Calculated properties

crystal  space group  system  method  remark  result
rhombohedral Hg5Se4Te  R-3m  -  PET-MAD-S 1.6 (machine-learned potential)  -  E_f -0.1 eV/atom
tetragonal WMo2Al  P42/mmc  -  r²SCAN-L  -  volume 15 Å³ per atom
Ge3Sn  R3m  -  PBEsol  without LO-TO splitting  highest-frequency Γ mode without LO–TO splitting 262 cm^-1
orthorhombic LiMgAuSe2  Pccm  -  PBEsol  -  calculated energy gap 1.9 eV
orthorhombic ScZr4Ga  Cmmm  -  HSE12s  -  volume 22 Å³ per atom
orthorhombic Rb2TeS2  Cmc21  -  LDA  -  volume 29 Å³ per atom
In2Al4N3As3  P3m1  -  HSE06  -  compression modulus 99 GPa
orthorhombic Be2SbN3  Cmc21  at 10 GPa  PBEsol  without LO-TO splitting  highest-frequency Γ mode without LO–TO splitting 807 cm^-1